First-principles data

* tetragonal AgCdZnAlTe4 in I-4, #82: an optimally tuned hybrid (PBE-based, with a spin-orbit correction) calculated smallest vertical gap minus fundamental gap at the optimally tuned hybrid level 0.00 eV
* alarsite (AlAsO4): an optimally tuned hybrid (PBE-based, with a spin-orbit correction) calculated smallest vertical gap minus fundamental gap at the optimally tuned hybrid level 0.07 eV
* tetragonal Bi2O2Se in I4/mmm, #139: an optimally tuned hybrid (PBE-based, with a spin-orbit correction) calculated smallest vertical gap minus fundamental gap at the optimally tuned hybrid level 0.84 eV
* hexagonal ScNb3O6 in P6322, #182: an optimally tuned hybrid (PBE-based, with a spin-orbit correction) calculated smallest vertical gap minus fundamental gap at the optimally tuned hybrid level 0.00 eV
* rhombohedral LiCu3Re6Te3S8 in R-3c, #167: an optimally tuned hybrid (PBE-based, with a spin-orbit correction) calculated smallest vertical gap minus fundamental gap at the optimally tuned hybrid level 0.02 eV
* TiSnGe2Se6 in R3: an optimally tuned hybrid (PBE-based, with a spin-orbit correction) calculated smallest vertical gap minus fundamental gap at the optimally tuned hybrid level 0.16 eV
* chalcopyrite CdSnP2 in I-42d: an optimally tuned hybrid (PBE-based, with a spin-orbit correction) calculated smallest vertical gap minus fundamental gap at the optimally tuned hybrid level 0.00 eV
* AgNbO3 in C2/m: an optimally tuned hybrid (PBE-based, with a spin-orbit correction) calculated smallest vertical gap minus fundamental gap at the optimally tuned hybrid level 0.02 eV
* orthorhombic Cu2CdSiS4 in Pmn21, #31: an optimally tuned hybrid (PBE-based, with a spin-orbit correction) calculated smallest vertical gap minus fundamental gap at the optimally tuned hybrid level 0.00 eV
* monoclinic Nd2PdPtO5 in P2/m, #10: an optimally tuned hybrid (PBE-based) (remark: 4f levels left out) calculated smallest vertical gap minus fundamental gap at the optimally tuned hybrid level 0.17 eV, tuned short-range Fock exchange fraction α 21.3 %, spread Ω of the Wannier function used in the optimal tuning 1.80 Å²
* CuAu-ordered Ga0.5Al0.5N: an optimally tuned hybrid (PBE-based, with a spin-orbit correction) calculated smallest vertical gap minus fundamental gap at the optimally tuned hybrid level 0.00 eV
* tetragonal AgGa2AsP4 in I-42m, #121: an optimally tuned hybrid (PBE-based, with a spin-orbit correction) calculated smallest vertical gap minus fundamental gap at the optimally tuned hybrid level 0.29 eV
* NaIrSe2 in P-3m1: an optimally tuned hybrid (PBE-based, with a spin-orbit correction) calculated smallest vertical gap minus fundamental gap at the optimally tuned hybrid level 0.13 eV
* tetragonal Cs5Ta2Nb3O10F10 in I4/m, #87: an optimally tuned hybrid (PBE-based, with a spin-orbit correction) calculated smallest vertical gap minus fundamental gap at the optimally tuned hybrid level 0.05 eV
* rhombohedral KRhSe2 in R-3m, #166: an optimally tuned hybrid (PBE-based, with a spin-orbit correction) calculated smallest vertical gap minus fundamental gap at the optimally tuned hybrid level 0.14 eV
* zincblende BP: an optimally tuned hybrid (PBE-based) calculated smallest vertical gap minus fundamental gap at the optimally tuned hybrid level 2.34 eV, tuned short-range Fock exchange fraction α 22.1 %, spread Ω of the Wannier function used in the optimal tuning 2.86 Å²